Simulation summary

Within r2SCAN+rVV10, a surface O atom (bonded to 2 Hf, and to B of the adsorbate; 0.1 Å below the adsorbate-free surface's top heavy atom) beside intact adsorbed BCl3 on fluorinated monoclinic HfO₂(001) with 7.6 × 10¹⁴ bridging F atoms/cm² (adsorbed at a surface density of 0.95 × 10¹⁴ per cm²) (remark: one of several forms of this termination; the surface is metastable, as it has a lower form; partly dissociated, with a bond stretched by over 18%) is found to have a smallest bonded O–Hf distance of 2.09 angstrom, a distance from O to its farthest bonded Hf neighbor of 2.11 angstrom and an oxygen–boron bond distance to the adsorbate of 1.45 angstrom.